DFT results

formula  space group  case  functional  remark  result
Ga$_{16}$Sn$_{7}$TcO$_{32}$  Cm  -  r²SCAN  -  shear modulus 27 GPa; Young's modulus 71 GPa
Zr$_{6}$NiAl$_{2}$  P-62m  -  r²SCAN  -  energy of formation -0.37 eV/atom
Gd$_{3}$Pt$_{5}$  P-62m  -  r2SCAN+rVV10  -  density 14.80 g/cm³; energy above competing phases -11 meV/atom; cohesive energy 6.62 eV/atom; states at Fermi level 0.36 per eV per atom
Zn5TeS4  I-4m2  (100) surface  r2SCAN+rVV10  -  surface energy 0.56 J/m2
Eu4In2N  I41/amd  (101) surface  r²SCAN  -  surface energy 0.71 J/m2
HgCd$_{3}$As$_{2}$Br$_{2}$  Pmma  neutral Va$_{\mathrm{Br}}$, Br-rich  r²SCAN  -  defect formation energy 2.44 eV
Cu$_{2}$InAlTe$_{4}$  I-4  Hg$_{\mathrm{Al}}$  r2SCAN+rVV10, against HSE06's band edges  -  defect's acceptor level, above the valence-band top 0.15 eV; defect's deepest level, from the nearer band edge 0.15 eV
MnGaF$_{5}$  C2/c  -  r²SCAN  -  volume 12.7 Å³/atom
Ti4Zn3Al  Pmmm  -  r2SCAN+rVV10  -  energy of formation -0.31 eV/atom
La3TmCu28O48  Fm-3  -  r2SCAN+U  -  bulk modulus 201 GPa
(100) LiMgAg$_{3}$ surface  P2$_{1}$/m  -  r²SCAN  -  work function 3.65 eV
LiBiO2  P4/nmm  -  G₀W₀@r2SCAN  -  calculated band gap by G0W0 1.64 eV
Sr$_{2}$Pd$_{4}$Zn$_{5}$  Fmmm  neutral Va$_{\mathrm{Zn}}$, Zn-rich  r²SCAN  -  defect formation energy 1.30 eV
Ag2CdSiTe2Se2  P1  -  G0W0 with spin-orbit coupling  -  calculated band gap 1.91 eV
(100) MgZnTe$_{2}$ surface  P-4m2  -  r2SCAN+rVV10  from the mean of two faces 0.3 eV apart  semilocal electron affinity 3.61 eV; semilocal ionisation energy 5.73 eV
ScGe (scandium monogermanide)  Cmcm  (111)-oriented surface  PBEsol  -  work function 4.15 eV
(12-3) Sc$_{2}$Sn$_{2}$O$_{7}$ surface  P2$_{1}$/m  -  r2SCAN+rVV10  perhaps lowered by a distortion  surface energy 0.93 J/m2
(010) HfZr$_{2}$C$_{2}$ surface  C2/m  -  r²SCAN  -  work function 2.99 eV
AuScS2  R-3m  (01-15) surface  r2SCAN+rVV10  -  surface energy 0.68 J/m2
SrMg$_{2}$Bi$_{2}$  P-3m1  -  r2SCAN+rVV10  -  energy of formation -0.75 eV/atom
RhSe2Cl7  P21/c  (010) surface  r2SCAN+rVV10  -  surface energy 0.14 J/m2
Sc$_{6}$Te$_{2}$Se  C2/m  -  r²SCAN  -  bulk modulus 74 GPa
CaNi$_{31}$  I4/mmm  -  r²SCAN  -  bulk modulus 192 GPa
Pb$_{2}$Cu$_{4}$CdZnS$_{8}$  P-42m  -  r²SCAN  -  volume 21.4 Å³/atom